HSE06 gives interstitial H near the a-Al2O3/a-InGaZn4O7 interface (1.7 Å into the amorphous InGaZn4O7 from interface 2, bonded to 1 O at charge +1, bonded to 2 Zn at charge -1) (remark: one site in one model; shallow levels aren't counted; its depth differs with its charge) a charge state stable throughout the band gap of amorphous InGaZn4O7 of 1 e.
HSE06 gives interstitial H near the a-HfO2/a-InGaZn4O7 interface (5.8 Å into the amorphous HfO2 from interface 2, bonded to 1 O at charge +1, bonded to 2 Hf at charge -1) (remark: one site in one model; shallow levels aren't counted; its depth differs with its charge) a charge state stable throughout the band gap of amorphous InGaZn4O7 of 1 e.